Computed values

When a dilute Mo solute in Ti4N in Cmmm is calculated with r²SCAN, the molybdenum heat of solution is 0.52 eV, the dissolution energy of molybdenum at saturation is 0.78 eV and the volume change per Mo solute atom is -1.9 Å³.
When Mo at infinite dilution in theta-TaN in P-6m2, No. 187 is calculated with r²SCAN, the molybdenum heat of solution is 0.00 eV, the dissolution energy of molybdenum at saturation is 0.01 eV and the volume change per Mo solute atom is -1.6 Å³.
We ran r²SCAN on Mo at infinite dilution in Hf6C5N in C2/m, No. 12 and found that its molybdenum heat of solution is 0.48 eV, its dissolution energy of molybdenum at saturation is 0.81 eV and its volume change per Mo solute atom is -4.5 Å³.
We ran r²SCAN on a dilute Mo solute in C49 TiSi2 in Cmcm and found that its molybdenum heat of solution is -0.31 eV, its dissolution energy of molybdenum at saturation is 1.11 eV and its volume change per Mo solute atom is -1.3 Å³.